First-principles data

- Ba4MgIn [P4/mmm]: HSE frequency of the lowest Γ-point optical mode (negative values denote imaginary frequencies) 25.36 cm⁻¹
- Li$_{2}$YBiTe$_{4}$ [P2/m]: PET-MAD-S 1.6 (machine-learned potential) frequency of the lowest Γ-point optical mode (negative values denote imaginary frequencies) 29.29 cm⁻¹